Simulation summary

We ran CAM-B3LYP on LiO2Sc [R-3m] and found that its calculated minimum direct energy gap is 8.601 eV.

We ran HSE06 on As3NbO7 [C222_1] and found that its calculated minimum direct energy gap is 1.215 eV.